Calculated properties

Within GGA-PBEsol, ordered CsUO3Br0.5Cl0.5 [Pm, No. 6] (remark: doubtful) is found to have a m_h* (harmonic average over directions) of 4.856 m_e.
ordered Sc0.2In0.4Al0.2Ga0.2N [Cm, No. 8] was studied in DFT-LDA (remark: doubtful), where its m_h* (harmonic average over directions) equals 0.627 m_e.
K2CaSn2S4 [C2/m] was studied in r²SCAN, where its m_h* (harmonic average over directions) equals 0.817 m_e.
Cs2Se4Sn2Sr [C2/m, No. 12] was studied in SG4, where its m_h* (harmonic average over directions) equals 0.526 m_e.
Within GGA-PBEsol, SrCa2In2As4 [C2/m] (remark: doubtful: the gap is so narrow that the bands may be inverted) is found to have a m_h* (harmonic average over directions) of 0.201 m_e.
ordered ReS1.5Se0.5 [P-1, No. 2] was studied in rev-vdW-DF2, where its m_h* (harmonic average over directions) equals 1.175 m_e.
Y2ScGaN4 [C2/m] was studied in GGA-PBEsol, where its m_h* (harmonic average over directions) equals 0.477 m_e, its VRH shear modulus G equals 91.65 GPa, its E_VRH equals 235.0 GPa, its Hill-averaged Poisson ratio equals 0.282 and its longitudinal sound speed in the polycrystalline material equals 7.182 km/s.
Br5Li3Tl2 [C2/m, No. 12] was studied in GGA-PBEsol, where its m_h* (harmonic average over directions) equals 0.627 m_e, its VRH shear modulus G equals 8.40 GPa, its E_VRH equals 22.13 GPa, its Hill-averaged Poisson ratio equals 0.318 and its longitudinal sound speed in the polycrystalline material equals 2.465 km/s.
Within r²SCAN, Li3Nb2VCo3Al3 [Cc] (remark: doubtful: the gap is so narrow that the bands may be inverted) is found to have a m_h* (harmonic average over directions) of 0.819 m_e.
ordered Sn0.5Si0.5BiTe3 [P31m, No. 157] was studied in TASK, where its m_h* (harmonic average over directions) equals 0.419 m_e.
Within r²SCAN+SOC, BGa4P5 [R3m, No. 160] is found to have a m_h* (harmonic average over directions) of 0.236 m_e.
PbO (plumbous oxide) [P6_3mc, No. 186] was studied in rVV10, where its m_h* (harmonic average over directions) equals 2.071 m_e.